First-principles data

tetragonal Np2Rh2Sn in No. 127 by PET-OMat-S (machine-learned potential) => elastic constant C44 36.02 GPa, Poisson's ratio (Hill average) 0.372, longitudinal speed of sound in a polycrystal 3.521 km/s, transverse speed of sound in a polycrystal 1.587 km/s, elastic Debye temperature 193.9 K
Sn2Ge2SeSTe2 in Pm, at 2 GPa by DFT-r2SCAN => calculated band gap 0.3 eV
tetragonal KAlSe2 in No. 140, (001) in-plane biaxial strain of -1.2% by B3LYP => calculated smallest direct gap 4.446 eV, median energy of the optical transitions 7.470 eV
Sn4H6Cl10Ge4 in P-1 by optB88-vdW => calculated smallest direct gap 2.642 eV
hexagonal MgZrS2 in No. 194 by DFT-r2SCAN => elastic Debye temperature 518.2 K
tetragonal Ti4VGe3 in No. 140 by N12 (remark: doubtful: it includes the strain energy of another functional's geometry) => formation energy -0.8 eV/atom
trigonal In2B4P3Sb3 in No. 156 by DFT-r2SCAN => density of states within about 0.4 eV of the Fermi level 0.169 states/eV per atom
hexagonal URuGa in No. 189 by DFT-PBEsol => density of states within about 0.2 eV of the Fermi level 1.812 states/eV per atom, spin polarisation near the Fermi level 50.90 %, largest spin moment on one atom 1.282 μB
trigonal Fe2Sn in No. 164, NM calculation by RPA@PBEsol (remark: doubtful: it includes the strain energy of another functional's geometry) => energy relative to the ferromagnetic start 336.9 meV per Fe atom
orthorhombic Gd2Ni8SnGe in No. 71 by DFT-HSE06 => density of states within about 0.4 eV of the Fermi level 0.439 states/eV per atom, spin polarisation near the Fermi level 5.65 %, largest spin moment on one atom 7.034 μB
Nb2Re2S7Te in Pm, +1.5% uniaxial strain along [010], other dimensions held by MACE-MPA-0+D3(BJ) (machine-learned potential) => energy relative to the unstrained cell 1.812 meV/atom, uniaxial stress, positive in tension 2.040 GPa
K5AgO2Te in P4/mmm by DFT-PBEsol => mean electron effective mass 0.55 m_e
tetragonal ScSnN2 in No. 123 by PET-OMAD-S (machine-learned potential) => lowest optical phonon at the zone centre (negative if imaginary) 153.2 cm⁻¹
VWSiC3 in P3m1 by DFT-r2SCAN => lattice constant a 3.109 Å, lattice constant c 8.254 Å, density 7.185 g/cm³, mean distance to the nearest neighbour 1.933 Å
hexagonal La3IrNi2Pb3 in No. 189, (0001) in-plane biaxial strain of -2.25% by DFT-HSE06 => density of states within about 0.2 eV of the Fermi level 0.303 states/eV per atom
TiSSe, nanosheet, in-plane uniaxial ε = +4%, ⊥ shortest lattice translation, other dimensions kept constant by GFN1-xTB (tight binding) (remark: doubtful: so small a gap may close between the k-points) => calculated band gap 0.1 eV
trigonal V4Mo3Ru2 in No. 164, under 8 GPa by LAK => density of states within about 0.2 eV of the Fermi level 0.609 states/eV per atom
NiPtIr12 in P-1, on the lattice of NiPtCu12 by DFT-HSE06 => density of states within about 0.4 eV of the Fermi level 0.611 states/eV per atom
rhombohedral Si5CSn4 in No. 160 by DFT-r2SCAN => density of states within about 0.2 eV of the Fermi level 0.061 states/eV per atom
tetragonal Rh2ZnPdBi8 in No. 139 by DFT-PBEsol => volume 25 Å³/atom
monoclinic Ni2RhAl5 in No. 3 by DFT-r2SCAN => density 5.550 g/cm³, mean distance to the nearest neighbour 2.502 Å, lattice constant a 4.563 Å, lattice constant b 5.229 Å, lattice constant c 4.638 Å, β of the conventional cell 106.2 °
tetragonal ZrHfCu in No. 129 by DFT-PBEsol => density of states within about 0.2 eV of the Fermi level 0.581 states/eV per atom
orthorhombic ScInGa2O6 in No. 44 by DFT-HSE06 => calculated smallest direct gap 4.161 eV
tetragonal Sr2IrPt3In4 in No. 115 by DFT-PBEsol => lowest optical phonon at the zone centre (negative if imaginary) 23.33 cm⁻¹
cubic Rb3AsS4 (rubidium tetrathioarsenate) in No. 217 by MN12-SX => calculated band gap 3.1 eV
monoclinic ordered Hf0.75Zr0.25Ru in No. 12 by PET-OMAD-S (machine-learned potential) => formation energy -0.7 eV/atom
CO2 in P42/mnm, at 4 GPa by DFT (LDA) => mean electron effective mass 0.86 m_e
tetragonal PdCu8 in No. 139, ε_[001] = +2.4%, uniaxial by PBEsol+SOC (remark: doubtful: the k-mesh, or the interpolation on it, may be too coarse) => density of states within about 0.2 eV of the Fermi level 0.289 states/eV per atom
Al5PAs4 in R-3m, +2.4% uniaxial strain along [0001] by GFN1-xTB (tight binding) => energy relative to the unstrained cell 1.930 meV/atom, uniaxial stress, positive in tension 1.385 GPa
trigonal NbV2Se4Te2 in No. 156, NM calculation by r²SCAN+D3(BJ) (remark: doubtful: it includes the strain energy of another functional's geometry) => energy relative to the ferromagnetic start 225.7 meV per V atom
hexagonal Mg3RuPd2Sn3 in No. 189 by DFT-r2SCAN (remark: doubtful) => density of states within about 0.2 eV of the Fermi level 0.451 states/eV per atom
tetragonal Cu4P2BrCl in No. 82 by DFT-r2SCAN => density 4.657 g/cm³, mean distance to the nearest neighbour 2.269 Å, lattice constant a 5.598 Å, lattice constant c 9.818 Å, mean distance from the Cu site to its 2 nearest neighbours 2.204 Å